When the (010) ordered Hf0.5Ti0.5O2 surface (space group Pc, No. 7) (9.4 Å thick film) is calculated with SevenNet-l3i5 (machine-learned potential), the surface energy is 0.88 J/m².

When the (001) surface of B33 HfNi (space group Cmcm) (8.0 Å film) is calculated with DFT (PBEsol), the surface energy is 2.25 J/m².